We ran PBEsol on rhombohedral NaLi₂BiCl₆ (R3) and found that its formation energy is -1.5 eV per atom.